h-ScN by B3LYP -> theoretical minimum direct band gap 2.724 eV; vs lab value: ScN (rock-salt, Fm-3m): smallest direct gap = 2.1 eV